- Si(001) with an overlayer of HfO₂, Hf atom (bonded to 7 O at 2.06 to 2.30 Å; 1.8 Å from the defect's centre; 3.0 Å into the amorphous HfO2 from the interface) at an O vacancy with added 2 H (charge +2; 1.4 Å into the amorphous HfO2 from the interface) in a stack: HSE06 (remark: one small model of the interface; the passivant doesn't stay bonded at the defect) q_Hf (IAO, ground state) 1.57 e